First-principles data

Q: What does RPBE//rev-vdW-DF2 give for CH3CH2O on Rh(111) + 2.5 Me-amd/nm² precoverage (1.57 nm² cell, Me-amd: N,N'-dimethylacetamidinate) (remark: the same calculation in rev-vdW-DF2 missed its lab check on clean surfaces)?
A: The formation energy relative to CH4(g), H2O(g) and H2(g) is 2.87 eV.

Task: estimate the optB88-vdW//rev-vdW-DF2 result for adsorbed SiF3 on Si-terminated NbSi2(10-12) carrying 5.2 pre-adsorbed Cl per nm² (surface cell area 1.53 nm²) (remark: the same calculation in rev-vdW-DF2 missed its lab check on clean surfaces).
Answer: formation energy relative to HF(g), SiH4(g) and H2(g) -4.53 eV and adsorption energy relative to that on the clean surface (positive = destabilized) 0.05 eV